DFT results

crystal & space group & system & theory & result \\
\hline
Y$_2$BiO$_2$ & I4/mmm & at 7.5 GPa & r2SCAN & change in volume -8.085 % \\
HfNbMn3Ge4 & Fmm2 & - & MACE-MPA-0 (machine-learned potential) & energy of formation -0.29 eV per atom \\
Y$_3$CuSe$_6$ & P-1 & - & HSE06 & volume 25.3 Å³ per atom \\
In$_2$SeS & P2$_1$/m & - & rev-vdW-DF2 & bulk modulus 27 GPa \\
Ba$_6$SnO$_8$ & Fm-3m & same cell size and shape as Sr$_6$SnO$_8$ & r2SCAN & mean distance to the nearest neighbour 2.330 Å; mean distance from the Ba site to its 6 nearest neighbours 2.565 Å \\
Ca$_6$MoWO$_{12}$ & R-3 & ε_[11-20] = +3%, uniaxial & PBEsol & energy relative to the unstrained cell 5.357 meV/atom; uniaxial stress, positive in tension 4.355 GPa \\
Pb$_3$ZnSSe$_3$ & Amm2 & at 1 GPa & evGW0@r²SCAN & calculated smallest direct gap 0.830 eV \\
InGaS$_3$ & P6$_1$ & at 4.5 GPa & r2SCAN & volume 21.5 Å³ per atom \\
Zr3CoPd2Ge3 & Amm2 & on the lattice of Ti3CoPd2Ge3 & TPSS & density of states within about 0.2 eV of the Fermi level 0.655 states/eV per atom \\
MnFePd$_2$ & I4/mmm & same cell size and shape as TiFePd$_2$ & PBEsol+SOC & net moment 1.86 μB per atom \\
SrGeZnSb$_2$ & Cmc2$_1$ & - & r2SCAN & reflectance at 589 nm 49.14 %; refractive index at 589 nm 3.341; extinction coefficient at 589 nm 2.727; refractive index at 193 nm 0.747; extinction coefficient at 193 nm 2.139 \\
Ni$_3$Cu$_2$Co$_2$ & C2/m & - & PBEsol & energy of formation 0.05 eV per atom \\
Pt$_3$Ni$_5$Ge$_3$Si$_5$ & Cm & at 3 GPa & PET-OMat-S (machine-learned potential) & volume 13.7 Å³ per atom \\
Hg2Cd4SeSTe4 & C222, no. 21 & +1% biaxial strain in the (001) plane, other dimensions held & r2SCAN & energy relative to the unstrained cell 1.583 meV/atom; mean in-plane stress, positive in tension 0.907 GPa \\
Nb4Ni3Rh & Pmmm & - & SCAN+rVV10 & calculated band gap 0.00 eV \\
C11H17NO3 & P1 & +1.5% uniaxial strain along [001] & DD-r²SCANH & calculated band gap 7.80 eV \\